Compound  Symmetry  Case  Method  Remark  Defect formation energy [eV]
tetragonal MgBaAsH  No. 129  neutral H self-interstitial (H_i), 32-atom host supercell, chemical potentials taken from the elemental phases  DFT-r2SCAN  -  1.35
PtPd3  I4/mmm  neutral C interstitial, 32-atom cell, Pd-rich  DFT-r2SCAN  -  0.70
monoclinic GeSi5C5Sn  No. 3  neutral Si vacancy (V_Si) (site 2 of 3), 24-atom host supercell, chemical potentials taken from the elemental phases  AM05  doubtful: it includes the strain energy of another functional's geometry  2.00
tetragonal ordered CdS0.75Te0.25  No. 115  neutral S vacancy (V_S) (site 1 of 2), 32-atom host supercell, chemical potentials taken from the elemental phases  DFT-HSE06  doubtful: it includes the strain energy of another functional's geometry  3.00
hexagonal Hf2CSb  No. 194  neutral Hf vacancy (V_Hf), 32-atom host supercell, chemical potentials taken from the elemental phases  MS0  doubtful: it includes the strain energy of another functional's geometry  3.73
monoclinic AlGa4InSb6  No. 6  neutral Ga vacancy (V_Ga) (site 3 of 4), 24-atom host supercell, chemical potentials taken from the elemental phases  optPBE-vdW  doubtful: it includes the strain energy of another functional's geometry  1.61
AsS2  -  neutral As-on-S antisite (next to 1 S) in a sheet, 30-atom cell, S-rich  DFT-HSE06  doubtful: it includes the strain energy of another functional's geometry  1.34
Sc3ZnAl3Ge2  P31m  neutral Sc interstitial, 27-atom cell, from the pure elements  DFT-HSE06  doubtful: it includes the strain energy of another functional's geometry  3.75
V3Ag2SbS6  P-62m  neutral Sb-on-Ag antisite, 36-atom cell, from the pure elements  DFT-PBEsol  -  -0.39
trigonal Hf2ScBa3O9  No. 164  neutral Hf vacancy (V_Hf), 30-atom host supercell, chemical potentials taken from the elemental phases  DFT-r2SCAN  -  19.15
Sc2AgGa  Fm-3m  neutral Ag-on-Sc antisite, 32-atom cell, from the pure elements  DFT-r2SCAN  -  1.18
monoclinic Al5InN5P  No. 8  neutral H interstitial (H_i), 36-atom host supercell, chemical potentials taken from the elemental phases  PET-OMat-S (machine-learned potential)  -  1.12
tetragonal Al3Zn4La2Si  No. 115  neutral Al vacancy (V_Al) (5-fold site), 40-atom host supercell, chemical potentials taken from the elemental phases  DFT-PBEsol  doubtful  1.29
monoclinic ZrScSr2O6  No. 14  neutral Zr vacancy (V_Zr), 40-atom host supercell, chemical potentials taken from the elemental phases  SOGGA  doubtful: it includes the strain energy of another functional's geometry  17.10
tetragonal Ag2Pd9Pt  No. 123  neutral Ag on the Pd site (Ag_Pd) (site 2 of 4), 24-atom host supercell, chemical potentials taken from the elemental phases  DFT-HSE06  doubtful: it includes the strain energy of another functional's geometry  -0.17
rhombohedral Mo6YSe8  No. 148  neutral Y self-interstitial (Y_i), 30-atom host supercell, chemical potentials taken from the elemental phases  DFT-PBEsol  -  -0.44